HSE06 run on TaNiGe in Pnma, (001) surface, 14.2 Å film finished: workfunction = 4.29 eV